Calculated properties

HSE06 run on HfZrO4 [Pc], Mg on Hf's site next to interstitial H, polar orthorhombic phase, Hf and Zr in alternate (001) planes, charge 0, spin 1/2, about C1 symmetry, nucleus: Zr with 7 O at 2.02 to 2.28 Å, 2.27 Å from the atom with the most spin (remark: this charge is never the stable one) finished: ⁹¹Zr quadrupole coupling constant C_Q = -34.9 MHz, quadrupolar asymmetry parameter η_Q = 0.52, atomic spin population (Voronoi partitioning) = -0.010 electrons, PAW-sphere s spin population of the atom = -0.002 electrons, d-projected spin magnetization within the atom's PAW sphere = -0.008 electrons